First-principles data

formula; symmetry; system; theory; remark; result
ZrTaC2; Fd-3m; -; MS2; doubtful: it includes the strain energy of another functional's geometry; energy difference ΔE with respect to the R-3m ordered configuration -0.250 meV atom⁻¹
TiZrS2Se2; P-3m1; -; PBE+D3(BJ); -; "ρ 4.774 g/cc; mean nearest-neighbour distance 2.554 angstrom; lattice parameter a 3.544 angstrom; lattice parameter c 11.55 angstrom; ⟨d_NN⟩ (Ti site, 6-fold coordination) 2.454 angstrom"
PtPdNi2Si4; Pm; -; PBEsol; -; volume 13.4 A^3/atom
TaNb3P4; Cc; Cc ordering, 38% unlike pairs; r2SCAN; doubtful: it includes the strain energy of another functional's geometry; energy difference ΔE with respect to the C2 ordered configuration 0.028 meV atom⁻¹